The etch step (*O)3SiH + HF(g) → (*O)3SiF + H2(g) (HF replacing H) on (101) surface of α-cristobalite SiO2 with a single-silanol density of 4.9 nm⁻² (in-plane cell area of 1.63 nm²) was studied in rev-vdW-DF2//r2SCAN+rVV10 (remark: r2SCAN+rVV10 missed its lab check on barriers), where its ΔE‡ relative to the adsorbed reactants equals 1.73 eV, its TS energy relative to isolated reactants equals 1.08 eV and its Ea,rev (from adsorbed products) equals 2.47 eV.
The reaction Si2H6(g) + H* → SiH3* + SiH4(g) (exchange with a surface group; the molecule's Si atom gives one of its own H atoms to the leaving group, and takes the surface's) at a surface Si atom on H-covered Si(111) (surface supercell of 1.15 nm²) was studied in r2SCAN+rVV10 (remark: not checked against measurements; a higher saddle may lie on the way), where its forward reaction barrier from the adsorbed state equals 1.75 eV, its ETS relative to separated reactants equals 1.56 eV, its Ea,rev (from adsorbed products) equals 1.98 eV and its effective energy barrier including the desorption step (largest climb from any state to any later state) equals 1.75 eV.